| Compound | Case | Functional | Remark | a lattice parameter [Å] | c [Å] |
|---|---|---|---|---|---|
| wurtzite ZnO with S on 8.33% of the anion sites | stress-free, Zn48O44S4 cell | HSE06 | not checked against measurements | 3.295 | 5.302 |